DFT results

At the r2SCAN+rVV10//rev-vdW-DF2 level, CH2N(ads) → HCN(ads) + H(ads) on θ-CuAl2(001) (Al termination, N precoverage 8.2 nm⁻²) (A = 1.46 nm²) (remark: the same calculation in rev-vdW-DF2 missed its lab check on clean surfaces' barriers; the surface itself rearranges; the layer rearranges into a higher form than its reference, and a lower one may exist; the layer rearranges into a lower form than its reference; the layer has a lower arrangement that the search missed; the search may have missed a lower arrangement of the layer; may include a further rebuilding of the surface) shows a reverse activation energy relative to the separately adsorbed products of 0.38 eV.

According to PBEsol, rutile TiO2 with 2 Ga_Ti and 1 V_O per 8-f.u. cell (coherent epitaxial (101) film on RuO2, most stable of the arrangements tested, P1 structure, in the ideal rutile frame) (remark: not checked against measurements; for one orientation of the dopants; the film keeps a shear from its dopants' order) has an a-axis lattice constant of 4.606 Å, a b lattice parameter of 4.468 Å and a unit-cell edge length c of 2.985 Å.

At the PBEsol level, a (111)-stacked superlattice of MgO and CaO, both in the sodium chloride structure ((m, n) = (2, 2) cation layers, stress σ = 0, space group R-3m) (remark: not checked against measurements) shows a lowest optical phonon frequency at q = 0 (32-atom cell, no non-analytic correction) of 147 cm^-1 and a highest optic-mode wavenumber at the Brillouin-zone centre (cell of 32 atoms, LO–TO splitting omitted) of 593 cm^-1.

According to PBEsol, diffusion of interstitial antimony in cubic InP [F-43m] (path: the lowest for long-range travel, charge +1) (remark: a rival form or path lies close; the same calculation in r2SCAN missed its lab check) has a lowest principal value of the elastic dipole difference, saddle point minus orientation-averaged ground state (positive = expansive) of -6.9 eV, a middle principal value of the elastic dipole difference between the transition state and the orientational average of the ground state, positive for expansion of -2.8 eV and a largest eigenvalue of ΔP_ij = P_ij(saddle) − ⟨P_ij(ground state)⟩ averaged over orientations (positive for lattice expansion) of 4.7 eV.